Calculated properties

HSE06 gives a vacancy on the Si site near the interface of the ZrO₂/SiO₂ layers on Si(001) (1.7 Å into the Si from interface 1, the upper (001) face of Si against SiO2, at a site bonded to 4 Si, Fermi level at the VBM of Si, against Si) (remark: one site in one model; a nearby site is lower; a lower state of another sort isn't counted; includes a wider rearrangement of the stack; not converged with the cell's size; not checked against measurements) a defect formation energy E_f for q = -2 of 5.34 eV. r2SCAN predicts that interstitial hydrogen near the interface of a HfO₂ layer on In-terminated InAs(001) (1.3 Å into the InAs from interface 1, the upper cation-terminated (001) face of InAs against HfO2, bonded to 1 O at charge +1, bonded to 1 O at charge -1, Fermi level at the VBM of InAs, against H2 molecules) (remark: one site in one model; the H stays a proton, with its electrons on the stack's own atoms; its depth differs with its charge; not checked against measurements) has a defect formation energy E_f for q = -1 of 0.52 eV. HSE06 predicts that a Ga vacancy near the SiO₂/Al₀.₂₅Ga₀.₇₅N interface, polar faces (5.8 Å into the Al0.25Ga0.75N from interface 1, the metal face, (0001), of Al0.25Ga0.75N against SiO2, at a site bonded to 4 N, Fermi level at the VBM of Al0.25Ga0.75N, against α-Ga) (remark: one site in one model; the defect moves or rebonds away from this site; includes a wider rearrangement of the stack; not converged with the cell's size; an unsure charge correction; a hybrid's energy for a metal is a doubtful reference; not checked against measurements) has a defect formation energy E_f for q = +3 of 4.79 eV. optB88-vdW//rev-vdW-DF2 gives CF* on CN-precovered Ru(0001), 3.9 CN nm⁻² (1.02 nm² cell) (remark: the same calculation in rev-vdW-DF2 missed its lab check on clean surfaces) an E_f [CH₄(g)/HF(g)/H₂(g) reference] of 1.34 eV and a shift in adsorption energy vs. the clean surface (positive if weaker) of 0.28 eV.